| compound | symmetry | method | result |
|---|---|---|---|
| YNi2Ge3 | I4/mmm, No. 139 | r²SCAN | occupation n_4d per Y atom 2.2; occupied Y 4d band centre relative to EF -2.84 eV; occupation n_3d per Ni atom 8.9; occupied Ni 3d band centre relative to EF -2.23 eV; occupation n_4s per Ge atom 1.4; occupied Ge 4s band centre relative to EF -9.07 eV |
| Fe2PaF11 | Ibam, No. 72 | r²SCAN+U | occupation n_2p per F atom 5.5; occupied F 2p band centre relative to the VBM -2.07 eV |
| Y2Sc3Sn2 | C2/m, No. 12 | r²SCAN | occupation n_4d per Y atom 2.1; occupied Y 4d band centre relative to EF -1.34 eV; occupation n_3d per Sc atom 1.8; occupied Sc 3d band centre relative to EF -1.18 eV; occupation n_5s per Sn atom 1.4; occupied Sn 5s band centre relative to EF -7.66 eV |
| Y2Pt3Ga5 | Cmc21, No. 36 | r²SCAN | occupation n_4p per Ga atom 2.1; occupied Ga 4p band centre relative to EF -3.44 eV |
| NbFeGe | P-62m, No. 189 | r²SCAN | occupation n_4d per Nb atom 4.4; occupied Nb 4d band centre relative to EF -2.82 eV; occupation n_3d per Fe atom 6.8; occupied Fe 3d band centre relative to EF -2.80 eV; occupation n_4s per Ge atom 1.3; occupied Ge 4s band centre relative to EF -10.10 eV |
| K3SmTb2S6 | C2/m | r²SCAN+rVV10 | occupation n_3p per K atom 6.0; occupied K 3p band centre relative to the VBM -12.68 eV; occupation n_5d per Sm atom 1.8; occupation n_5d per Tb atom 1.8; occupation n_3p per S atom 4.9; occupied S 3p band centre relative to the VBM -1.40 eV |
| Ba2Ag2Au | C2/m, No. 12 | r²SCAN | occupation n_5p per Ba atom 6.0; occupied Ba 5p band centre relative to EF -14.29 eV; occupation n_4d per Ag atom 9.9; occupied Ag 4d band centre relative to EF -4.91 eV; occupation n_5d per Au atom 9.8; occupied Au 5d band centre relative to EF -4.51 eV |
| C18H14HgN4S2 | P-1, No. 2 | r²SCAN+rVV10 | occupation n_5d per Hg atom 9.9; occupied Hg 5d band centre relative to the VBM -5.85 eV; occupation n_2p per C atom 2.8; occupied C 2p band centre relative to the VBM -4.96 eV; occupation n_2p per N atom 3.6; occupied N 2p band centre relative to the VBM -5.20 eV |
| Co2Pt | C2/m, No. 12 | r²SCAN | occupation n_3d per Co atom 7.7; occupied Co 3d band centre relative to EF -3.12 eV; occupation n_5d per Pt atom 9.0; occupied Pt 5d band centre relative to EF -3.85 eV |
| C15H11ClO4 | P21, No. 4 | r²SCAN+rVV10 | occupation n_2p per C atom 2.7; occupied C 2p band centre relative to the VBM -4.97 eV; occupation n_1s per H atom 0.7; occupied H 1s band centre relative to the VBM -5.89 eV; occupation n_2p per O atom 4.5; occupied O 2p band centre relative to the VBM -4.15 eV |
| Ir3Ga2S2 | R-3m, No. 166 | r²SCAN | occupation n_5d per Ir atom 7.9; occupied Ir 5d band centre relative to EF -2.97 eV; occupation n_4s per Ga atom 1.3; occupied Ga 4s band centre relative to EF -6.67 eV; occupation n_4p per Ga atom 1.9; occupied Ga 4p band centre relative to EF -4.09 eV |
| Sr2ThHfP4 | P2/m | r²SCAN+rVV10 | occupation n_6d per Th atom 2.5; occupation n_5f per Th atom 0.6; occupied Th 5f band centre relative to EF -1.38 eV; occupation n_5d per Hf atom 2.6; occupation n_3p per P atom 4.2; occupied P 3p band centre relative to EF -2.02 eV |
| C14H16Cl2N2O6 | P-1, No. 2 | r²SCAN+rVV10 | occupation n_2p per N atom 3.6; occupied N 2p band centre relative to the VBM -5.37 eV; occupation n_3p per Cl atom 5.0; occupied Cl 3p band centre relative to the VBM -3.33 eV |
| SrBi2ZrO6 | R3, No. 146 | r²SCAN | occupation n_6s per Bi atom 1.7; occupied Bi 6s band centre relative to the VBM -8.25 eV; occupation n_6p per Bi atom 1.4; occupied Bi 6p band centre relative to the VBM -3.50 eV; occupation n_4d per Zr atom 1.8; occupied Zr 4d band centre relative to the VBM -3.03 eV |
| C4H2CuN2O2 | C2/c, No. 15 | r²SCAN+rVV10 | occupation n_2p per N atom 3.4; occupied N 2p band centre relative to the VBM -4.60 eV; occupation n_1s per H atom 0.7; occupied H 1s band centre relative to the VBM -6.21 eV |
| Rh5CuZn4 | P4/mmm | r²SCAN | occupation n_4d per Rh atom 8.7; occupied Rh 4d band centre relative to EF -2.02 eV; occupation n_3d per Cu atom 9.6; occupied Cu 3d band centre relative to EF -2.69 eV; occupation n_3d per Zn atom 10; occupied Zn 3d band centre relative to EF -6.72 eV |